Calculated properties

GdZnAl in P6_3/mmc
functional: r²SCAN
saturation magnetic polarisation J_s: 1.41 T
Fermi-level spin polarization: -2 %

SrEuNb4O12 in Amm2
functional: r²SCAN
μ_Eu: 6.55 Bohr magnetons